Calculated properties

zircon ScVO4 was studied in r²SCAN (remark: with a line 70% as strong at 831 cm⁻¹), where its strongest Raman line between 700 and 1400 cm⁻¹ equals 938 cm⁻¹.